compound & symmetry & theory & absorption of a small sphere in water (400 to 700 nm) [μm²/μm³] & absorption of a small sphere in water (700 to 1350 nm) [μm²/μm³] \\
\hline
Rh4LaGe6 & I-42m & r²SCAN & 9.9 & 3.9 \\
Pt3Ni & Cmmm & r²SCAN & 13 & 2.4 \\
In3Cu2Hf3 & P-62m & r²SCAN & 14 & 3.5 \\
W5Nb & Cmmm & r²SCAN & 11 & 4.3 \\
Zr2ScGe2 & P4/mbm & r²SCAN & 14 & 5.5 \\
ScCo2Ga & P4/mmm & r²SCAN & 12 & 3.5 \\
AlAu2Sr2 & Fdd2 & r²SCAN & 30 & 5.0 \\
SnIn2BiSe4 & P2/m & r2SCAN+rVV10 & 13 & 3.8 \\
Al2MnCr3 & P4mm & r²SCAN & 11 & 3.8 \\
CoAgTe4 & C2/m & r2SCAN+rVV10 & 15 & 3.6 \\
chromium ditelluride & Cmce & r2SCAN+rVV10 & 16 & 11 \\
Ca3IrC4 & C2/m & r²SCAN & 12 & 8.7 \\
PdZr2Sb3 & P-4m2 & r²SCAN & 14 & 5.4 \\
Th4OsRhTe2 & P2/m & r2SCAN+rVV10 & 11 & 6.0 \\
Mo2VB2 & P4/mbm & r²SCAN & 12 & 4.2 \\
Zn3Au2Pt2 & C2/m & r²SCAN & 20 & 4.9 \\
AuPtSr4 & P4/mmm & r²SCAN & 51 & 5.7 \\
ScYCa2Te4 & P2/m & r2SCAN+rVV10 & 7.4 & 21 \\
Ga3InAu4Ba2 & P-4m2 & r²SCAN & 23 & 4.8 \\
GaPt2Mg3Y3 & P-62m & r²SCAN & 20 & 5.5 \\
SnPd6Mn & P4/mmm & r²SCAN & 14 & 4.9 \\
Bi5In5Mg2 & C2/m & r2SCAN+rVV10 & 10 & 3.0 \\
LaSrTe2 & P-3m1 & r2SCAN+rVV10 & 6.6 & 21 \\
Pd5CaGe2 & Immm & r²SCAN & 21 & 5.0 \\